DFT results

cubic ordered Mg0.75Zn0.25Se (space group #215), carriers: holes by full matrix elements in PBEsol, on HSE06's bands => hole mobility from full matrix elements 21 cm²/(V s)
trigonal Mg2MnF6 (space group #162) by r2SCAN+U => shear modulus 44 GPa, Young's modulus 113 GPa
orthorhombic La3BiO7 (space group #63) by HSE06 => computed band gap 2.93 eV
tetragonal CuGa5Se8 (space group #111) by r2SCAN+rVV10 => volume 23.4 Å³ per atom
CuAu-ordered Ga0.5Al0.5As (space group #115) by r2SCAN+rVV10 => density 4.52 g/cm³, energy above competing phases 4 meV/atom, cohesive energy 3.74 eV/atom
cubic Li2PdGe (space group #216) by r2SCAN+rVV10 => elongation of the equilibrium shape 1, flatness of the equilibrium shape 1, share of the equilibrium shape on its main form of face 72 %, mean surface energy of the equilibrium shape 0.977 J/m², formation energy of a 5 nm particle -0.430 eV per atom, sphericity of the equilibrium shape 0.92
orthorhombic InGaAl2O6 (space group #33) by r²SCAN => electronic permittivity by r2SCAN 3.53
wollastonite (CaSiO3) (space group #2) by r²SCAN => bulk modulus 103 GPa [expt.: CaSiO3 (perovskite, Pm-3m): bulk modulus 246 GPa (from high-pressure compression data, K0' = 4, not quenchable)]
Mg23Zn8WTe32 (space group P-42m) by r2SCAN+rVV10 => bulk modulus 42 GPa
orthorhombic La2NiO4 (space group #64), lithium interstitial (Li_i) by r2SCAN+U (remark: with the framework broken) => binding energy of one added Li atom -1.62 eV
tetragonal Ba4Sr3Zn (space group #123) by r2SCAN+rVV10 => net moment 0.04 μB per atom
Ga4TiO8 (space group C2/m) by r²SCAN => density 5.21 g/cm³, energy above competing phases 5 meV/atom, cohesive energy 5.35 eV/atom
tetragonal TiTaO4 (space group #109) by r²SCAN => bulk modulus 226 GPa
TiTaC2 (space group P4/mmm), dilute N solute by r²SCAN => heat of solution of N on C's site -2.39 eV, heat of solution of N on C's site at saturation 0.20 eV, change of volume by one atom of N on C's site -1.0 Å³
413 MAX phase AlTi4N3 by r²SCAN => energy of formation -1.64 eV per atom
Fe2CoB2 (space group Cmmm), (101) surface by r²SCAN => surface energy 2.28 J/m²
Sr2Cu2In (space group Immm) by r2SCAN+rVV10 => elongation of the equilibrium shape 1.09, flatness of the equilibrium shape 1.008, share of the equilibrium shape on its main form of face 35 %, mean surface energy of the equilibrium shape 0.81 J/m², formation energy of a 5 nm particle -0.049 eV per atom, sphericity of the equilibrium shape 0.95
orthorhombic Mg8Sn (space group #63), (110) facet by r²SCAN => surface energy 0.55 J/m²
orthorhombic ZrCoCu (space group #63) by r²SCAN => net moment 0.00 μB per atom
orthorhombic HoRh4Si2 (space group #62), (010) facet by r²SCAN => surface energy 1.86 J/m²
tetragonal Mn13Fe2 (space group #113) by r²SCAN => net moment 0.02 μB per atom
Sc5GeTe4 (space group I4/m) by r²SCAN => shear modulus 37 GPa, Young's modulus 94 GPa
α-V2O5 (space group Pmmn) by r²SCAN => energy of formation -2.47 eV per atom [expt.: formation enthalpy -373 kcal/mol (298 K)]
chalcopyrite-type ZnSnP2 by an optimally tuned hybrid with spin-orbit coupling => computed band gap 1.62 eV [expt.: band gap 1.66 eV]
tetragonal NeV54 (space group #123), non-spin-polarized by r²SCAN => volume 13.3 Å³ per atom
tetragonal ScRh3As (space group #107) by r²SCAN => volume 16.4 Å³ per atom
cubic perovskite BaNbO3 (space group Pm-3m), (100) surface by RPBE => adsorption energy of C by RPBE 4.60 eV
2H delafossite AuAlO2 by r²SCAN => shear modulus 78 GPa, Young's modulus 205 GPa
rock-salt LiH, (100) facet by r²SCAN => ionization potential 4.33 eV
HfTi2C3 (space group Immm), dilute P solute by r²SCAN => heat of solution of P -0.29 eV, heat of solution of P at saturation 1.35 eV, change of volume by one atom of P 10.1 Å³
monoclinic Zr2Ti2Co2Ga5 (space group #10), (001) facet, slab: large by RPBE => adsorption energy of N by RPBE -1.17 eV
rhombohedral ScAl16Sb15O48 (space group #146) by HSE06 => computed band gap with spin-orbit coupling 3.66 eV